## W substituting for Co at the Σ3 (112)[1-10] symmetric tilt grain boundary in fluorite CoSi2, one solute atom per 1.04 nm²
r²SCAN results
remark: not checked against measurements
segregation energy from its most stable form, off the lattice sites beside an empty Co site, in bulk CoSi2 (negative if bound) (most stable site): -1.22 eV

## Mo substituted on the Co sublattice at the Si-terminated CoSi2(111) ‖ N-terminated WC-type TaN(0001) coincidence interface, substituting for Co 1.0 Å from the interface plane, one solute atom per 0.86 nm², matched at 7:12 surface cells, rotated by 10.9°, TaN strained by -2.2% and -2.2%
r²SCAN results
remark: not checked against measurements; an idealized interface, with no sites tried inside the TaN; a lower structure may exist; the clean interface may be only metastable
segregation energy from its most stable form, off the lattice sites beside an empty Co site, in bulk CoSi2 (negative if bound): -2.14 eV